First-principles data

r²SCAN-D4//ωB97X-D3(BJ) predicts that the Si⁻ + Br channel of DEA to gaseous SiBr (remark: not checked against measurements) has a thermochemical threshold at 0 K of 2.32 eV.
PBE0-D3(BJ)//ωB97X-D3(BJ) gives the gas-phase EI fragmentation pathway Ir(CO)$_2$(NO) + e⁻ → [Ir(CO)(NO)]⁺ + CO + 2e⁻ (remark: not checked against measurements) a thermochemical threshold at 0 K of 10.42 eV.
CCSD(T)//ωB97X-D3(BJ) predicts that the dissociative (e,2e) ionization of gas-phase Sn(SH)$_3$ to SH⁺ and neutral Sn(SH)$_2$ (remark: not checked against measurements) has a thermochemical threshold at 0 K of 11.54 eV.
B2GP-PLYP-D3(BJ)//ωB97X-D3(BJ) gives the gas-phase electron–SiFBrI₂ collision process yielding the SiFI₂⁺ fragment ion, a neutral Br atom and 2 free electrons (remark: not checked against measurements) a thermochemical threshold at 0 K of 11.25 eV.
r²SCAN-D4//ωB97X-D3(BJ) gives the gas-phase ion-pair formation e⁻ + AlMe2(NH3) → AlMe2⁻ + NH3⁺ + e⁻ (remark: not checked against measurements) a thermochemical threshold at 0 K of 10.10 eV.
PBE0-D3(BJ)//ωB97X-D3(BJ) gives the gas-phase ion-pair formation e⁻ + Cu(NHMe) → Cu⁻ + NHMe⁺ (rearranged) + e⁻ (remark: not checked against measurements) a thermochemical threshold at 0 K of 6.99 eV.
B2GP-PLYP-D3(BJ)//ωB97X-D3(BJ) predicts that the gas-phase dissociative ionization e⁻ + Sn(CH2tBu)Cl3 → SnCl3 + CH2tBu⁺ (rearranged) + 2 e⁻ (remark: not checked against measurements) has a thermochemical threshold at 0 K of 9.36 eV.
CCSD(T)//ωB97X-D3(BJ) gives the gas-phase dissociative ionization e⁻ + BMe2(NH3) → BMe2 + NH3⁺ + 2 e⁻ (remark: not checked against measurements) a thermochemical threshold at 0 K of 10.96 eV.
ωB97M-V//ωB97X-D3(BJ) gives the gas-phase EI fragmentation pathway SiH$_3$F + e⁻ → SiH$_3$ + F⁺ + 2e⁻ (remark: not checked against measurements) a thermochemical threshold at 0 K of 23.88 eV.
PBE0-D3(BJ)//ωB97X-D3(BJ) predicts that electron-impact dissociative attachment of TaOI$_2$ gas forming TaOI and I⁻ (remark: not checked against measurements; a ground state's spin is unsure) has a thermochemical threshold at 0 K of 0.80 eV.
r²SCAN-D4//ωB97X-D3(BJ) predicts that the gas-phase dissociative ionization e⁻ + Nb(NtBu)H3 → Nb(NtBu)H2 + H⁺ + 2 e⁻ (remark: not checked against measurements) has a thermochemical threshold at 0 K of 16.58 eV.
B2GP-PLYP-D3(BJ)//ωB97X-D3(BJ) predicts that the gas-phase dissociative ionization e⁻ + MoCl3(OiPr) → MoCl3⁺ + OiPr + 2 e⁻ (remark: not checked against measurements) has a thermochemical threshold at 0 K of 12.49 eV.
PBE0-D3(BJ)//ωB97X-D3(BJ) predicts that the dissociative (e,2e) ionization of gas-phase GeH$_2$(OH) to OH⁺ and neutral GeH$_2$ (remark: not checked against measurements) has a thermochemical threshold at 0 K of 16.12 eV.
r²SCAN-D4//ωB97X-D3(BJ) gives the gas-phase ion-pair formation e⁻ + GaMe(SMe) → GaMe⁺ + SMe⁻ + e⁻ (remark: not checked against measurements) a thermochemical threshold at 0 K of 8.01 eV.
B2GP-PLYP-D3(BJ)//ωB97X-D3(BJ) predicts that the gas-phase dissociative ionization e⁻ + AlMe(SiH3) → AlMe⁺ + SiH3 + 2 e⁻ (remark: not checked against measurements) has a thermochemical threshold at 0 K of 9.14 eV.
PBE0-D3(BJ)//ωB97X-D3(BJ) predicts that the gas-phase ion-pair process e⁻ + MoF$_2$(NH$_2$) → MoF$_2$⁺ + NH$_2$⁻ + e⁻ (remark: not checked against measurements) has a thermochemical threshold at 0 K of 11.95 eV.
r²SCAN-D4//ωB97X-D3(BJ) gives the gas-phase dissociative electron attachment e⁻ + GeH2(NHMe2) → GeH(NHMe2)⁻ (as loosely held pieces) + H (remark: not checked against measurements) a thermochemical threshold at 0 K of 2.50 eV.
ωB97M-V//ωB97X-D3(BJ) gives the gas-phase dissociative electron attachment e⁻ + Ge(SiMe3)Cl3 → GeCl3⁻ + SiMe3 (remark: not checked against measurements) a thermochemical threshold at 0 K of -0.42 eV.
ωB97M-V//ωB97X-D3(BJ) gives the gas-phase dissociative electron attachment e⁻ + NiPr2 → NiPr⁻ + iPr (parent molecule: diisopropylaminyl radical) (remark: not checked against measurements) a thermochemical threshold at 0 K of 2.81 eV.
CCSD(T)//ωB97X-D3(BJ) gives the gas-phase EI fragmentation pathway GeFI + e⁻ → GeI + F⁺ + 2e⁻ (remark: not checked against measurements) a thermochemical threshold at 0 K of 22.59 eV.
ωB97M-V//ωB97X-D3(BJ) predicts that the gas-phase DEA channel AgCl(NH$_3$) + e⁻ → AgCl⁻ + NH$_3$ (remark: not checked against measurements) has a thermochemical threshold at 0 K of -0.22 eV.
r²SCAN-D4//ωB97X-D3(BJ) gives the gas-phase ion-pair formation e⁻ + PCl2(SH) → PCl(SH)⁺ + Cl⁻ + e⁻ (remark: not checked against measurements) a thermochemical threshold at 0 K of 7.62 eV.
CCSD(T)//ωB97X-D3(BJ) gives the gas-phase dissociative ionization e⁻ + CF3CH=CHCF3 → CF3CHCH + CF3⁺ + 2 e⁻ (parent molecule: (E)-1,1,1,4,4,4-hexafluoro-2-butene) a thermochemical threshold at 0 K of 13.71 eV.
r²SCAN-D4//ωB97X-D3(BJ) predicts that the gas-phase dissociative ionization e⁻ + In(SiH3)2 → In(SiH3)⁺ + SiH3 + 2 e⁻ (remark: not checked against measurements) has a thermochemical threshold at 0 K of 8.38 eV.
ωB97M-V//ωB97X-D3(BJ) gives the gas-phase dissociative electron attachment e⁻ + AlMe2(NHtBu) → AlMe(NHtBu)⁻ + CH3 (remark: not checked against measurements) a thermochemical threshold at 0 K of 2.62 eV.
CCSD(T)//ωB97X-D3(BJ) predicts that the gas-phase dissociative electron attachment e⁻ + GeH3(OiPr) → GeH2(OiPr) + H⁻ (remark: not checked against measurements) has a thermochemical threshold at 0 K of 2.81 eV.
ωB97M-V//ωB97X-D3(BJ) gives electron-impact dissociative attachment of AuI$_2$ gas forming AuI and I⁻ (remark: not checked against measurements; includes a large, rough spin-orbit shift) a thermochemical threshold at 0 K of -1.31 eV.
PBE0-D3(BJ)//ωB97X-D3(BJ) gives the gas-phase dissociative ionization e⁻ + TaCl(OEt) → TaCl⁺ + OEt + 2 e⁻ (remark: not checked against measurements; a ground state's spin is unsure; a structure keeps a stray imaginary mode) a thermochemical threshold at 0 K of 12.62 eV.
PBE0-D3(BJ)//ωB97X-D3(BJ) predicts that the gas-phase ion-pair formation e⁻ + GeH3(OMe) → GeH3⁻ + OCH3⁺ (rearranged) + e⁻ (remark: not checked against measurements) has a thermochemical threshold at 0 K of 9.28 eV.
CCSD(T)//ωB97X-D3(BJ) gives the gas-phase dissociative electron attachment e⁻ + TeH(tBu) → Te(tBu) + H⁻ (remark: not checked against measurements) a thermochemical threshold at 0 K of 2.01 eV.
r²SCAN-D4//ωB97X-D3(BJ) predicts that the gas-phase dissociative ionization e⁻ + W(CF3)Cl5 → W(CF3)Cl4⁺ + Cl + 2 e⁻ (remark: not checked against measurements) has a thermochemical threshold at 0 K of 10.64 eV.
PBE0-D3(BJ)//ωB97X-D3(BJ) predicts that the gas-phase dissociative ionization e⁻ + MoCl3(OtBu) → MoCl3⁺ + OtBu + 2 e⁻ (remark: not checked against measurements) has a thermochemical threshold at 0 K of 12.38 eV.